DFT results

At the r²SCAN+rVV10 level, a free-standing (10-11) La2O3 slab (hexagonal, P-3m1) comprising 6 cation layers (indices based on a 3.9 × 3.9 × 6.1 Å unit cell, 2×1 supercell, coverage of 3 H2O per 55 Å² on each side) (remark: not checked against measurements) shows a mean bond length of OH bound to 3 cations (at the surface) of 2.55 Å, a mean Bader charge of OH bound to 3 cations (at the surface) of -0.77 e, a mean bond length of OH bound to 4 cations (at the surface) of 2.65 Å and a mean Bader charge of OH bound to 4 cations (at the surface) of -0.77 e.